Computed values

Q: What does r²SCAN give for U₇N₁₂ (R3̄, No. 148)?
A: The largest site-resolved magnetic moment is 0.88 μB, the saturation magnetisation μ_0M_s is 0.26 T and the energy by which FM order is favored over the best competing order is 1.7 meV per magnetic atom.

Q: What does r²SCAN give for Co₄Ni (P2₁3, No. 198)?
A: The net spin moment is 1.63 μ_B/atom.

Task: estimate the r²SCAN result for NiBe₃P₂ (Pn3̄m, No. 224).
Answer: ΔE_f -0.21 eV atom⁻¹

Q: What does derived from r2SCAN and from the RPA on the volume (on r2SCAN's orbitals) give for AgBBr₄ (I4̄, No. 82)?
A: The relative shrinkage in the random-phase approximation (RPA) is 4.9 %.